With HSE06, we obtain for the H–W complex ($\mathrm{H_{i}}$–$\mathrm{W_{Hf}}$) in monoclinic hafnium(IV) oxide (net spin 1 μB at charge 0 and 2 μB at charge -1) a transition level above valence band (0/-1) of 4.70 eV and a transition level below conduction band (0/-1) of 1.02 eV.

With HISS, we obtain for a F atom occupying an O lattice site (FO) in hafnium zirconate (space group Pc, no. 7) (on the O site with 1 Hf + 2 Zr neighbours at a mean 2.11 Å, net spin 0 μB at charge +1 and 1 μB at charge 0, in a metastable form at charge +1) (remark: this method missed its lab check) a transition level above valence band (+1/0) of 5.91 eV and a transition level below conduction band (+1/0) of 0.58 eV.

With HSE06, we obtain for N on Ge's site next to Si on Ge's site in diamond-cubic Ge (space group Fd-3m) (in its lowest form at each charge) a transition level above valence band (0/-1) of 0.29 eV, a pressure coefficient of the transition level's height above the valence band (0/-1) of -11 meV/GPa and a pressure coefficient of the transition level's depth below the conduction band (0/-1) of 62 meV/GPa.

With HSE06, we obtain for the Zn–Mg complex (ZnGa–MgZn) in monoclinic indium gallium zinc oxide (space group P2/m, no. 10) (with its cations ordered, net spin 1 μB at charge 0 and 0 μB at charge -1) a transition level above valence band (0/-1) of 0.64 eV and a transition level below conduction band (0/-1) of 2.38 eV.